Computed values

When O/Mo(110) after exposure to 1000 L of O<sub>2</sub> at 250 K is calculated with the mean of r2SCAN and BEEF-vdW, the adsorption energy E<sub>ads</sub> of the final O adatoms is -3.22 eV and the mean E<sub>ad</sub> of atomic oxygen is -3.78 eV.

When the insertion of GeH2 into H3Ge-GeH3 is calculated with CCSD(T) at the basis limit, the E(TS) − E(separated reactants) for insertion is 16.46 kJ mol⁻¹ and the overall reaction energy is -182.61 kJ mol⁻¹.

When the As-on-Ge defect in atomic layer 4 (site 6, next to 2 Ge and 2 Si atoms) of the Si<sub>0.5</sub>Ge<sub>0.5</sub>/amorphous Ti<sub>0.50</sub>(Si,Ge)0.50 junction, wide sample 6 is calculated with r2SCAN (VASP, unrelaxed, k points: 3), the ΔE<sub>seg</sub> (bulk reference) is -0.61 eV and the n-SBH change is -0.456 eV.

When a Ru (20-21) grain boundary with S at interstitial site 1 and O at interstitial site 3 is calculated with r2SCAN (CP2K, on a learned potential's structure, mesh ang: 28, transmission mesh ang: 130), the resistance-area product is 0.884 fΩ m².

When Sb for Si in plane 2 (site 4, with 4 Si as neighbours) at a contact of amorphous Pt0.50Si0.50 on Si, sample 2 is calculated with r2SCAN, the excess volume introduced by the dopant is 10.0 Å^3, the residual energy after dopant removal is 0.00070 eV and the magnitude of the residual volume change after removing the dopant is 0.34 Å^3.

We ran HSE06 on H hopping along As(for O)-Si⁴⁺-CH2(for O) in amorphous SiO2, model D (around 4: Si-O-Si 112° and 128°) and found that its energy of formation relative to the atom in the silicon crystal is -2.68 eV.

We ran PET-MAD (a learned potential) on hydrogen diffusing through the Si⁰-Si³⁺-O linkage in model H of the SiO<sub>2</sub>/Si(110) interface (entry 52, with Si-Si distance 2.31 Å and Si-O-Si bond angle 146°) and found that its E<sub>mig</sub> is 1.47 eV.

We ran HSE06 (VASP) on O<sub>2</sub>/Ta(110) (θ<sub>O</sub> = 3/4 ML) and found that its O<sub>2</sub> dissociation barrier is 0.10 eV, its ΔE for dissociative adsorption of O<sub>2</sub> is -7.61 eV and its initial work function before O<sub>2</sub> adsorbs is 5.35 eV.

When oxygen adsorbed on Th(111) strained by -3% is calculated with the mean of r2SCAN and BEEF-vdW, the adsorption energy E<sub>ads</sub> of O at 1/4 monolayer is -5.23 eV, the adsorption energy of oxygen on increasing the coverage from 1/4 to 1/2 ML is -5.18 eV, the perpendicular O–substrate stretch at θ = 1/4 ML is 337 cm⁻¹ and the ΔE<sub>swap</sub> of the top two layers with O adsorbed is 0.00 eV atom⁻¹.

We ran r2SCAN (VASP, relaxed) on substitutional Ga on Si site 2 (1 Ti and 4 Si neighbors) in layer 2 of the a-Ti<sub>0.50</sub>Si<sub>0.50</sub>/Si interface (sample 7) and found that its ΔE<sub>seg</sub> (bulk reference) is -0.79 eV, its n-SBH change is 0.114 eV and its excess volume introduced by the dopant is -1.24 Å^3.

When P for Si in plane 3 (site 1, with 4 Si as neighbours) at a contact of amorphous Ti0.33Si0.67 on Si, sample 3 is calculated with HSE06 + spin-orbit coupling, the ΔE<sub>seg</sub> (bulk reference) is -0.64 eV and the n-SBH change is -0.791 eV.

We ran HSE06 (VASP, on relaxed structures, arrangements: 3, cutoff ev: 460, mesh: 1, relaxer: hse06, test path: True) on the O–Si(IV)–O hop of copper in the +1 charge state around site 70 in model B of amorphous SiO<sub>2</sub> (∠Si–O–Si = 132° and 141°) and found that its E<sub>mig</sub> is 0 eV.

We ran the mean of r2SCAN and BEEF-vdW on the O-covered Au–Ag–Au(111) surface under a strain of +2% and found that its adsorption energy E<sub>ads</sub> of O at 1/4 monolayer is -0.18 eV, its perpendicular O–substrate stretch at θ = 1/4 ML is 324 cm⁻¹ and its ΔE<sub>swap</sub> of the top two layers with O adsorbed is -0.001 eV atom⁻¹.

We ran r2SCAN (VASP, relaxed) on silicon contacted by amorphous Ti<sub>0.33</sub>Si<sub>0.67</sub> (sample 2) with In in place of Si at site 4 of plane 3 (4 neighboring Si atoms) and found that its ΔE<sub>seg</sub> (bulk reference) is -0.85 eV, its n-SBH change is 0.420 eV and its excess volume introduced by the dopant is 2.22 Å^3.

We ran HSE06 + spin-orbit coupling on the Ga-doped a-Ti<sub>0.33</sub>(Si,Ge)0.67/Si<sub>0.5</sub>Ge<sub>0.5</sub> interface (sample 2, dopant on Si site 2 in layer 1, coordination 1 Ti + 2 Ge + 2 Si) and found that its ΔE<sub>seg</sub> (bulk reference) is -0.53 eV and its n-SBH change is 0.119 eV.

When a Σ5(210) grain boundary in Rh with O in hole 1 is calculated with r2SCAN, the E<sub>seg</sub> per defect is -1.47 eV, the γ<sub>GB</sub> is 0.0200 J/m², the grain boundary expansion is 0.955 angstrom and the resistance-area product is 0.768 fΩ m².